First-principles data

r2SCAN+rVV10 predicts that a (001)-oriented SrRuO3/P4mm-PbTiO3/SrRuO3 heterostructure with RuO2-terminated electrodes under short-circuit boundary conditions (PbO-terminated film of 17 cation planes between cubic perovskite SrRuO3 electrodes strained to fit it, abrupt single-domain, a full Ca layer substituting the film's top terminal cations, P pointing toward the bottom electrode, counting from the top interface) (remark: not checked against measurements) has a layer-resolved out-of-plane cation–anion polar shift (cation layer 7) of 0.28 Å, a layer-resolved out-of-plane cation–anion polar shift (cation layer 8) of 0.23 Å, a layer-resolved out-of-plane cation–anion polar shift (cation layer 9) of 0.28 Å, a layer-resolved out-of-plane cation–anion polar shift (cation layer 10) of 0.23 Å, a layer-resolved out-of-plane cation–anion polar shift (cation layer 11) of 0.28 Å and a layer-resolved out-of-plane cation–anion polar shift (cation layer 12) of 0.23 Å. r2SCAN+rVV10 predicts that a (001)-oriented SrMoO3/P4mm-KNbO3/SrMoO3 heterostructure with SrO-terminated electrodes under short-circuit boundary conditions (17 cation planes thick, ending in NbO2, cubic perovskite SrMoO3 strained to fit the film, started as one domain, polarity named as it started, planes counted from the interface that the polarization points away from) (remark: not checked against measurements; the film split into two opposed domains, so its polarization and field are only means) has a layer-resolved out-of-plane cation–anion polar shift (cation layer 7) of 0.11 Å, a layer-resolved out-of-plane cation–anion polar shift (cation layer 8) of 0.06 Å, a layer-resolved out-of-plane cation–anion polar shift (cation layer 9) of 0.06 Å, a layer-resolved out-of-plane cation–anion polar shift (cation layer 10) of 0.02 Å, a layer-resolved out-of-plane cation–anion polar shift (cation layer 11) of -0.01 Å and a layer-resolved out-of-plane cation–anion polar shift (cation layer 12) of -0.03 Å. r2SCAN+rVV10 predicts that a shorted capacitor of wurtzite Al0.67Sc0.33N (0001) between Pt(111) electrodes (8 cation planes thick, ordered alloy with zigzag chains of the rarer cation, fcc Pt strained to fit the film, abrupt single-domain model, with Mo in place of the metal of the electrode's first plane at its top interface, polarized toward the top interface, planes counted from the interface that the polarization points away from) (remark: not checked against measurements; an electrode reconstructed) has a layer-resolved out-of-plane cation–anion polar shift (cation layer 7) of 0.49 Å and a layer-resolved out-of-plane cation–anion polar shift (cation layer 8) of 0.53 Å.